Computed values

IrRuLaP2 in No. 119 was studied in r2SCAN meta-GGA, where its closest Ir–P contact distance equals 2.33 Å, its closest Ru–P contact distance equals 2.33 Å and its closest La–P contact distance equals 3.25 Å.
Co2ZrPa in No. 38 was studied in r2SCAN meta-GGA, where its closest Pa–Co contact distance equals 2.65 Å and its closest Zr–Co contact distance equals 2.67 Å.
Within r2SCAN meta-GGA, RhNi2Ta in No. 38 is found to have a Ni–Ni nearest-neighbor distance of 2.56 Å, a closest Ni–Rh contact distance of 2.56 Å, a closest Ta–Ni contact distance of 2.58 Å and a closest Ta–Rh contact distance of 2.61 Å.
Within r2SCAN meta-GGA, PtCoSc2C in No. 123 is found to have a closest Co–C contact distance of 1.81 Å, a closest Sc–C contact distance of 2.26 Å and a closest Sc–Pt contact distance of 2.90 Å.
Within r2SCAN+rVV10, Ca2Sr2Sb2S in No. 139 is found to have a closest Ca–S contact distance of 2.58 Å, a closest Sr–S contact distance of 3.00 Å and a closest Sr–Sb contact distance of 3.32 Å.
Within r2SCAN meta-GGA, Ga2InCu2 in No. 194 is found to have a closest Cu–Ga contact distance of 2.48 Å and a closest Cu–In contact distance of 2.66 Å.
Within r2SCAN meta-GGA, Mn12Yb2P7 in No. 174 is found to have a closest Mn–P contact distance of 2.30 Å and a closest Yb–P contact distance of 2.87 Å.
Within r2SCAN meta-GGA, V2RuPt8 in C2/m is found to have a closest V–Pt contact distance of 2.66 Å and a closest Ru–Pt contact distance of 2.75 Å.
AmMn3Ra4O12 in No. 166 was studied in r2SCAN+U, where its closest Mn–O contact distance equals 1.90 Å, its closest Am–O contact distance equals 2.20 Å and its closest Ra–O contact distance equals 2.91 Å.
Within r2SCAN meta-GGA, Ba2PbAs2O8 in No. 166 is found to have a closest As–O contact distance of 1.67 Å, a closest Ba–O contact distance of 2.51 Å and a closest Pb–O contact distance of 2.68 Å.
Within r2SCAN meta-GGA, PtMg3Y3Ge2 in No. 189 is found to have a closest Mg–Pt contact distance of 2.75 Å, a closest Mg–Ge contact distance of 2.83 Å and a closest Y–Pt contact distance of 3.00 Å.
RuLaGe2Si in No. 107 was studied in r2SCAN meta-GGA, where its closest Ru–Si contact distance equals 2.29 Å, its closest Ru–Ge contact distance equals 2.45 Å and its closest La–Si contact distance equals 3.21 Å.